When the reaction Mo(CO)6 → Mo(CO)5* + CO* at a full inhibitor layer of butanethiol (bound by BuSH → C4H9S* + ½ H2; 5.6 per nm²) on clean TiN(100) (in-plane cell area 1.78 nm²) is calculated with r2SCAN+rVV10 (remark: not checked against measurements; from a constrained structure, not a true saddle; its electronic state is in doubt; the reference layer relaxed to a lower form), the Ea from the adsorbed state is 5.08 eV.
We ran transition-state theory on r2SCAN+rVV10 on the reaction [C6H6N]* + MoO2Cl2 → Cl* + [C6H6N]MoO2Cl at a full inhibitor layer of aniline (bound by aniline → C6H6N* + ½ H2; 3.5 per nm²) on W(110)-(2×1)-O (0.5 ML, threefold hollow sites) (surface cell area 1.70 nm², p = 10 Pa) (remark: not checked against measurements; an unconfirmed saddle; with estimated vibrations) and found that its log10 of the net rate per site in s⁻¹ at 250 °C, ignoring competing reactions is -11.8, its log10 of the net rate per site in s⁻¹ at 400 °C, ignoring competing reactions is -9.4 and its log10 of the net rate per site in s⁻¹ at 550 °C, ignoring competing reactions is -7.8.
We ran transition-state theory on r2SCAN+rVV10 on the reaction [C4H10O3Si]H* + Hf(NMe2)4 → [C4H10O3Si]Hf(NMe2)3* + HNMe2 (Hf(NMe2)4 = tetrakis(dimethylamido)hafnium) at a full inhibitor layer of butyltrihydroxysilane (bound by Si(nBu)(OH)3 → SiC4H11O3* + ½ H2; 5.1 per nm²), less one molecule per cell, on bare Ru(0001) (1.57 nm² cell, gas at 10 Pa) (remark: not checked against measurements; a product has no bond to the surface, and might desorb; the reference layer relaxed to a lower form; with estimated vibrations) and found that its log10 of the reverse rate constant in s⁻¹ at 250 °C is 3.2.
When the reaction C4H11O3Si* + H* → C4H10 + H2O3Si* at a full inhibitor layer of butyltrihydroxysilane (bound by Si(nBu)(OH)3 + OH* → SiC4H11O3* + H2O; 4.2 per nm²) on non-crystalline HfO2 with 6.7 surface OH groups per square nanometer (in-plane cell area 1.19 nm²) is calculated with rev-vdW-DF2//r2SCAN+rVV10 (remark: r2SCAN+rVV10 missed its lab check on layers' densities and losses; a higher saddle may lie on the way; one patch of a glass that a learned potential made; other bonds change too), the activation barrier is 2.73 eV.
When the reaction SiH3(NSi2H6) → SiH3* + NSi2H6* at a full inhibitor layer of butanethiol (bound by BuSH → C4H9S* + ½ H2; 6.1 per nm²), less one molecule per cell, on bare Cu(111) surface (in-plane cell area 1.48 nm²) is calculated with optB88-vdW//r2SCAN+rVV10 (remark: not checked against measurements; includes a rearrangement of the surface; other bonds change too; the inhibitors move aside, over an unknown barrier), the reaction energy to the adsorbed products, relative to the separated reactants is 1.40 eV.
We ran transition-state theory on HSE06-D3(BJ)//r2SCAN+rVV10 on the reaction O-H* + MoO2Cl2 → O-MoO2Cl* + HCl at a full inhibitor layer of phenylphosphonic acid (bound by PhPO3H2 + OH* → PC6H6O3* + H2O; 3.4 per nm²) on non-crystalline SiO2 with 4.1 surface OH groups per square nanometer (surface cell area 1.45 nm², p = 10 Pa) (remark: not checked against measurements; a higher saddle may lie on the way; a surface atom is drawn up, over an unknown barrier; an unconfirmed saddle; one patch of a glass that a learned potential made; the slab has a lower form; with estimated vibrations) and found that its log10 of the net rate per site in s⁻¹ at 250 °C, ignoring competing reactions is -13.4, its log10 of the net rate per site in s⁻¹ at 400 °C, ignoring competing reactions is -10.6 and its log10 of the net rate per site in s⁻¹ at 550 °C, ignoring competing reactions is -8.8.